First-principles data

* hydroxylated monoclinic HfO2(001), with 7.6 bridging OH per nm², then modified (OH replaced by Br: 3.8 per nm²), recoil ejection of Br from the surface, kick along the outward normal to the Br atom, which has 2 Br-Hf bonds to the surface and lies 0.87 Å below the highest atom, 1.06 nm² cell at 0 K, one trajectory after a recoil of 6.37 eV: r2SCAN molecular dynamics (remark: the fragment may still share charge with the slab where its flight was stopped) kinetic energy of the Br along the normal (at 13.3 fs) 5.72 eV, kinetic energy of the Br along the normal (at 28.3 fs) 4.54 eV, kinetic energy of the Br along the normal (at 43.3 fs) 3.56 eV, kinetic energy of the Br along the normal (at 61.3 fs) 2.71 eV, kinetic energy of the Br along the normal (at 82.3 fs) 2.06 eV, kinetic energy of the Br along the normal (at 106.3 fs) 1.58 eV